vdW-DF2 predicts that the TiNbSi2 (0 1 0) surface (Immm) (8.9 Å thick film) (remark: doubtful: it includes the strain energy of another functional's geometry) has a specific surface energy of 1.00 J m⁻².